First-principles data

Si(110) with a single hydrogen atom chemisorbed on each first-layer silicon atom, etch step (*Si)SiF3 + HF(g) + NH3(g) → *SiH + NH3(g) + SiF4(g) (HF breaking the last Si-Si back bond, with NH3 as the proton's relay; once the site has reacted with 2 HF), 1.25 nm² surface cell by HSE06-D3(BJ)//r²SCAN+rVV10 (remark: not checked against measurements; may include the relief of strain in an etched pit) => reaction energy (from the separated reactants to the separated products) -2.38 eV, reaction energy (from the separated reactants to the adsorbed products, before desorption) -2.81 eV, desorption energy of both gaseous products 0.43 eV
bare Cu(111) substrate, ordered monolayer of the alkyne C8H6 (R-C≡CH → RCC* + ½ H2, R = phenyl), 3.64 molecules/nm², 1 per cell by optB88-vdW on rev-vdW-DF2 geometries (remark: this kind of calculation missed its lab check; such changes were mostly too negative; noisy by about 0.05 eV) => change in work function on coating -1.50 eV
a-InGaZnO (In:Ga:Zn = 3:1:1), O atom (neighbours In at 2.10 Å (which has 5 O), In at 2.12 Å (6 O), In at 2.12 Å (5 O); 2.23 Å from the defect) at an O vacancy (charge +2; the missing O was bonded to 3 In; nearest metals In at 2.2 Å, In at 2.2 Å, In at 2.7 Å, In at 3.4 Å and In at 3.6 Å) by LAK ΔSCF on r²SCAN geometries (remark: not checked against measurements; a learned potential made the glass; includes a lasting rearrangement of the glass; without the cell's charged background, about 0.2 eV higher per unit of positive charge) => core-level O 1s binding-energy shift (relative to its element's mean in the defect-free film) 0.44 eV
L21 InZrAu2, r2SCAN-relaxed structure by hybrid DFT (HSE06) => mean Fermi velocity 9.48 ×10⁵ m/s
gas-phase ion-pair formation e⁻ + AlMeI2 → AlMeI⁺ + I⁻ + e⁻ by r²SCAN-D4//ωB97X-D3(BJ) (remark: not checked against measurements) => thermochemical threshold energy at 0 K 7.27 eV
4H-SiC (space group P63mc), Sn on C's site, 4H polytype, hexagonal (h) C site, charge +1, 1 unpaired electron, no free-carrier scattering, averaged over directions by HSE06 (partly with r²SCAN force constants) + T-matrix and Boltzmann transport (remark: the same calculation in r2SCAN missed its lab check on dopants that give free carriers; the defect's scattering is probably a little low; leaves out scattering by the defect's spin or reorientation; rough, as it's largely extrapolated to long waves; rough, as its electronic state depends on the k-points) => lattice thermal conductivity at 300 K (1e21 defects/cm³) 37.7 W/(m K)
monoclinic HfO2, S replacing O (S_O), charge +1, spin 1/2, on the O site with 3 Hf at a mean 2.08 Å, about C1 symmetry, nucleus: O with 4 Hf at 2.16 to 2.28 Å, 2.82 Å from the atom with the most spin by hybrid DFT (HSE06) (remark: this charge is never the stable one) => principal ¹⁷O hyperfine value (smallest in size) -10.5 MHz, principal ¹⁷O hyperfine value (middle in size) -10.5 MHz, principal ¹⁷O hyperfine value (largest in size) -34.0 MHz, core-polarization part of the isotropic ¹⁷O hyperfine coupling 6.37 MHz
OH-terminated amorphous TiO2 (4.1 OH nm⁻²), reaction Ru(tmm)(CO)3 → Ru(tmm)(CO)2* + CO (Ru(tmm)(CO)3 = tricarbonyl(trimethylenemethane)ruthenium) at a full inhibitor layer of butylphosphonic acid (bound by BuPO3H2 + OH* → PC4H10O3* + H2O; 3.4 per nm²), less one molecule per cell,, 1.46 nm² periodic slab, gas held at 10 Pa by transition-state theory on rev-vdW-DF2//r²SCAN+rVV10 (remark: not checked against measurements; a lower path may exist; no saddle was found; one patch of a glass that a learned potential made; the products lie above the transition state; the reference layer relaxed to a lower form; with estimated vibrations) => log10 of the net rate per site in s⁻¹, ignoring competing reactions (150 °C) -26.3, log10 of the net rate per site in s⁻¹, ignoring competing reactions (250 °C) -21.4, log10 of the net rate per site in s⁻¹, ignoring competing reactions (350 °C) -18.0
clean α-MoO3(010), ligand transfer O* + SOCl2 → O-SOCl* + Cl*, which hands Cl to a top Mo atom (originally bonded to 6 O), 1.29 nm² surface cell by r²SCAN+rVV10 (remark: the slab may be too thin) => Bader charge of the reacting Mo atom at the transition state 2.73 e, Bader charge of the reacting O atom at the transition state -0.82 e, Bader charge of the reacting S atom at the transition state 1.91 e, Bader charge of the reacting Cl atom at the transition state -0.50 e
β-Si3N4(0001) with 6.0 NH2 and 6.0 NH per nm², reaction N-SiH2I* + H → N-SiH2* + HI (ligand's removal by a hydrogen atom; following N-H* + SiH2I2 → N-SiH2I* + HI; the grafted Si is bonded to one NH of the surface), 1.50 nm² cell by HSE06-D3(BJ)//r²SCAN+rVV10 (remark: not checked against measurements) => reaction energy (from the separated reactants to the separated products) 0.41 eV, reaction energy (from the separated reactants to the adsorbed products, before desorption) 0.05 eV, desorption energy of the gaseous product 0.36 eV
tetragonal TaTe4 (space group P4/mcc), r2SCAN-relaxed structure by HSE06 + Boltzmann transport with a constant mean free path (remark: the same calculation in r2SCAN missed its lab check; without dispersion, so weakly bound layers or chains may lie too far apart; so anisotropic that a polycrystal's value can lie far from the mean) => apparent carrier density from the size of the mean Hall coefficient at 295 K 0.450 ×10²² cm⁻³, Hall mobility at 295 K per nm of mean free path 3.30 cm²/(V s)
O-covered Ru(10-10) at a coverage of 13.1 O atoms/nm², starting from the clean surface, 0.92 nm² surface cell by r²SCAN+rVV10 (remark: r2SCAN+rVV10's magnetism here may be an artefact) => number of broken back bonds in the cell 0.0
H_1 on Al(111) by transition-state theory on PBEsol with r²SCAN+rVV10's prefactor (remark: the same calculation in r2SCAN+rVV10 missed its lab check on barriers) => rate per path of hopping in the easiest direction (25 °C) 3e+10 s⁻¹, rate per path of hopping in the easiest direction (100 °C) 1.1e+11 s⁻¹, rate per path of hopping in the easiest direction (250 °C) 5.3e+11 s⁻¹
HexSH adsorbed on bare W(110), adsorbed without dissociation, 0.88/nm² by r²SCAN+rVV10 (remark: at best metastable, as a reacted form is lower in r2SCAN+rVV10) => deformation energy of the surface 0.10 eV, deformation energy of the adsorbate 0.08 eV, interaction energy of the deformed adsorbate and surface -2.53 eV, nonlocal dispersion term of the adsorption energy -0.68 eV
SnO2 (P42/mnm) with a substitutional arsenic concentration of 1.1×10²¹ cm⁻³ (4.17% of the tin positions), neutral dopants in a periodic supercell, undoped r2SCAN lattice parameters, without SOC by TASK on r²SCAN geometries (remark: not checked against measurements) => Fermi level above the conduction band edge (undoped host with as many electrons in jellium) 1.215 eV
Si0.5Ge0.5(100)-(2×1), with one H on each dimer atom, O atom (in ClOS; bonded to S, and to Si of the surface) of reacted SOCl2 (split into ClOS (on Si) and Cl (on Ge)), coverage 0.82 per nm² by HSE06 ΔSCF on r²SCAN+rVV10 geometries (remark: not checked against measurements; one random arrangement of the alloy; other products may be lower) => core-level O 1s binding-energy shift (relative to O bonded to S in gaseous SOCl2) -2.23 eV
ZnO(0001) (wurtzite, hydroxylated, 5.6 bridging OH/nm²), C atom (bonded to H and 2 C; one of 5 alike) of intact adsorbed aniline, surface coverage 0.92 nm⁻² by HSE06 ΔSCF on r²SCAN+rVV10 geometries (remark: not checked against measurements; the slab has an unscreened polarization field; a bond of the surface opens) => core-level C 1s binding-energy shift (relative to C bonded to H and 2 C in gaseous aniline, 1.39 and 1.40 Å from its heavy neighbours) -1.37 eV
pristine RuAl (110) facet, surface Ru atom (bonded to 6 Al and 4 Ru, and to O and C of the adsorbate; 0.1 Å above the adsorbate-free surface's top heavy atom; one of 3 alike) beside intact adsorbed tricarbonyl(1,3-cyclohexadiene)ruthenium, surface coverage 1.00 nm⁻² by r²SCAN+rVV10 => shortest bond length Ru-Al 2.57 Å, longest bond length Ru-Al 2.66 Å, shortest bond length Ru-Ru 2.92 Å, longest bond length Ru-Ru 3.04 Å, bond length Ru-O (to the adsorbate) 2.19 Å, bond length Ru-C (to the adsorbate) 2.20 Å
bare Ir(111), reaction Cu(acac)2 → Cu(acac)* + acac* (dissociative adsorption), 1.02 nm² cell by r²SCAN+rVV10 (remark: crowded by its periodic images; the saddle covers only a later part of the step) => Cu-O distance at the transition state (a bond that the reaction breaks, shorter of two) 2.31 Å, Cu-O distance at the transition state (a bond that the reaction breaks, longer of two) 3.58 Å, lower bound on the transition state's imaginary frequency 73 cm-1
amorphous InGaZnO4 with a surface OH concentration of 6.9 per nm², reaction O-SiH2I* + H2O → O-SiH2(OH)* + HI (co-reactant's ligand exchange; following O-H* + SiH2I2 → O-SiH2I* + HI; the grafted Si is bonded to one O of the surface), 1.16 nm² surface cell by transition-state theory on r²SCAN+rVV10 (remark: this method missed its lab check on barriers; a higher saddle may lie on the way; a lower path may exist; one patch of a glass that a learned potential made; the products lie above the transition state) => log10 of the rate constant of crossing the barrier in s⁻¹ (from an intermediate, 400 °C) 6.4
cubic AlAs (space group F-43m), N substituting for As at the (110) antiphase boundary, after a lateral shift from the ideal structure, charge state 0 by DFT (r2SCAN) => distance from N to its nearest atom (on the site nearest the fault plane) 1.997 Å, distance from N to its nearest atom (far from the fault) 2.022 Å, relaxation volume (far from the fault) -34.0 Å³
gaseous RuO2(OH)2, name: dihydroxodioxoruthenium by ωB97M-V without VV10//ωB97X-D3(BJ) => dipole moment 2.08 D
W in place of one Si atom 3.1 Å below the Si-terminated C54-TiSi2(111) surface, axes a < b < c by rev-vdW-DF2 (remark: the clean surface is partly reconstructed) => height of W above the clean surface's top atoms -2.98 Å, displacement of W from the lattice site 0.23 Å, distance from W to the nearest Ti 2.61 Å, distance from W to the nearest Si 2.62 Å, Bader charge of W -0.25 e, largest displacement of a host atom 0.20 Å
SiF3–SnH3 + H2O (aqueous Si–Sn cleavage, SiGeSn cluster model), +3 explicit H2O, pure H2O, associative by LC-ωPBE-D3(BJ)/SMD//B3LYP-D4 (remark: this method missed its lab check) => Gibbs energy of the reactant complex relative to the separated reactants (25 °C) 24.6 kJ/mol, Gibbs energy of the first transition state relative to the separated reactants (Si-O forms, 25 °C) 29.4 kJ/mol, Gibbs energy of the first intermediate relative to the separated reactants (adduct, 25 °C) 17.9 kJ/mol, Gibbs energy of the second intermediate relative to the separated reactants (adduct, 25 °C) 15.7 kJ/mol, Gibbs energy of the third transition state relative to the separated reactants (Si-Sn breaks, 25 °C) 71.3 kJ/mol, Gibbs energy of the third intermediate relative to the separated reactants (with the bond broken and a new group on the center, 25 °C) 54.4 kJ/mol